Computed values

PET-OMat-S (machine-learned potential) run on Co₄Fe₄Ga₄NbTa₃ (P4̄3m, #215), (111) plane strained biaxially by +1.5% finished: energy relative to the unstrained cell = 6.885 meV/atom, mean in-plane stress, positive in tension = 5.523 GPa
CHGNet 0.3.0 (machine-learned potential) run on O₄SiSn (P312, #149), (0001) plane strained biaxially by +1.5% finished: energy relative to the unstrained cell = 3.484 meV/atom, mean in-plane stress, positive in tension = 1.989 GPa
MACE-MPA-0 (machine-learned potential) run on Al₄C₄FeMnMo₆ (Cm, #8), uniaxial strain ε = +0.8% along [010] finished: energy relative to the unstrained cell = 0.547 meV/atom, uniaxial stress, positive in tension = 1.733 GPa
PET-OMat-S (machine-learned potential) run on Br₆CrCs₂ (Fm3̄m, #225), uniaxial [110] strain of +3%, laterally clamped finished: energy relative to the unstrained cell = 1.240 meV/atom, uniaxial stress, positive in tension = 0.339 GPa
DFT-PBEsol run on stannite CdCu₂GeSe₄, (100) plane strained biaxially by -4.5% finished: energy relative to the unstrained cell = 20.07 meV/atom, mean in-plane stress, positive in tension = -3.141 GPa
MEAM (force field) run on FePd₇ (Fm3̄m, #225), (110) plane strained biaxially by +0.75% finished: energy relative to the unstrained cell = 1.250 meV/atom, mean in-plane stress, positive in tension = 1.839 GPa
PET-OMAD-S (machine-learned potential) run on CaMgMo₂N₆ (P1, #1), (010)-plane biaxial strain: +2%, cell clamped out of plane finished: energy relative to the unstrained cell = 6.287 meV/atom, mean in-plane stress, positive in tension = 3.610 GPa
MACE-MPA-0 (machine-learned potential) run on Br₂Cl₄CsIrRb (I4̄m2, #119), (001)-plane biaxial strain: +3.6%, cell clamped out of plane finished: energy relative to the unstrained cell = 5.834 meV/atom, mean in-plane stress, positive in tension = 0.728 GPa
mBEEF run on Sn4S3Te (Amm2), -0.8% biaxial strain in the (100) plane finished: energy relative to the unstrained cell = 1.035 meV/atom, mean in-plane stress, positive in tension = -0.642 GPa
PET-MAD-S 1.6 (machine-learned potential) run on Al5Ga3N8 (C222), +1.5% uniaxial strain along [100] finished: energy relative to the unstrained cell = 2.699 meV/atom, uniaxial stress, positive in tension = 6.582 GPa
MACE-MPA-0 (machine-learned potential) run on CdZn2STe2 (C222), +2% biaxial strain in the (001) plane finished: energy relative to the unstrained cell = 3.684 meV/atom, mean in-plane stress, positive in tension = 1.149 GPa
PET-OMat-S (machine-learned potential) run on LaCoGe3 (I4mm), +2% biaxial strain in the (001) plane finished: energy relative to the unstrained cell = 8.410 meV/atom, mean in-plane stress, positive in tension = 3.387 GPa
DFT (LDA) run on Cr3Co (Pm-3n), -1.6% uniaxial strain along [001] (remark: doubtful) finished: energy relative to the unstrained cell = 3.969 meV/atom, uniaxial stress, positive in tension = -7.689 GPa
DFT-r2SCAN run on Mn₄Ni₅ (I4/mmm, #139), (001)-plane biaxial strain: +3%, cell clamped out of plane (remark: not the ground state; doubtful) finished: energy relative to the unstrained cell = 18.30 meV/atom, mean in-plane stress, positive in tension = 7.665 GPa
rVV10 run on C₁₁H₁₃ClN₂O (P1̄, #2), uniaxial strain ε = +1% along [100] finished: energy relative to the unstrained cell = 0.082 meV/atom, uniaxial stress, positive in tension = 0.090 GPa
DFT (LDA) run on stannite-type Cu₂S₄SnZn, uniaxial strain ε = +0.75% along [110] finished: energy relative to the unstrained cell = 0.308 meV/atom, uniaxial stress, positive in tension = 0.672 GPa
PET-MAD-S 1.6 (machine-learned potential) run on Cd₂Mg₄S₅Se (P3m1, #156), strained +1.5% in shear between [112̄0] and [0001] finished: energy relative to the unstrained cell = 0.340 meV/atom, shear stress = 0.270 GPa
PET-OMAD-S+D3(BJ) (machine-learned potential) run on In3Ga3NP4As (P1), +0.75% biaxial strain in the (010) plane finished: energy relative to the unstrained cell = 0.956 meV/atom, mean in-plane stress, positive in tension = 1.011 GPa
DFT-r2SCAN run on Cu₃GePd₄ (I4/mmm, #139), (001)-plane biaxial strain: +2.4%, cell clamped out of plane (remark: doubtful) finished: energy relative to the unstrained cell = 16.23 meV/atom
MACE-MPA-0 (machine-learned potential) run on CaCuGe₃Pd₂Sr (P1, #1), uniaxial strain ε = +1% along [001] finished: energy relative to the unstrained cell = 0.476 meV/atom, uniaxial stress, positive in tension = 0.733 GPa
EAM (force field) run on PbPd₂ (P6₃/mmc, #194), (0001) plane strained biaxially by -1% finished: energy relative to the unstrained cell = 2.509 meV/atom, mean in-plane stress, positive in tension = -2.100 GPa
DFT-PBEsol run on CMo₃NRu (Imm2, #44), uniaxial [100] strain of +1%, laterally clamped finished: energy relative to the unstrained cell = 2.133 meV/atom, uniaxial stress, positive in tension = 5.961 GPa
PET-OMAD-S (machine-learned potential) run on BaO₁₂Sr₃Zr₄ (P4̄2m, #111), (001)-plane biaxial strain: +1%, cell clamped out of plane finished: energy relative to the unstrained cell = 2.744 meV/atom, mean in-plane stress, positive in tension = 3.096 GPa
r²SCAN+D3(BJ)-ATM run on Al₃CuMo₂ (P4/mmm, #123), (001) plane strained biaxially by -2% (remark: doubtful) finished: energy relative to the unstrained cell = 9.429 meV/atom